Q: What does harmonic phonons (r2SCAN, with PBEsol+U's Born charges) give for monoclinic Li5Ni4GaTi2O12 (space group C2, no. 5)?
A: The lowest Γ-point optical phonon frequency (r2SCAN, negative if imaginary) is 118 1/cm, the ω_max(Γ) (r2SCAN, no LO-TO splitting) is 712 1/cm, the lowest phonon frequency at cell-doubling wave vectors from r2SCAN (negative values denote imaginary modes) is 68 1/cm, the wavenumber of the largest imaginary mode at the r²SCAN level (written as negative, 0 if absent) is 0 1/cm, the maximum phonon energy ħω_max (r²SCAN) is 713 1/cm and the first moment of the normalized r2SCAN phonon density of states is 364 1/cm.

Task: estimate the r2SCAN+rVV10 result for tetragonal LiZr2RhIrCuSn2 (space group P-4m2, no. 115).
Answer: ΔEf -0.70 eV atom⁻¹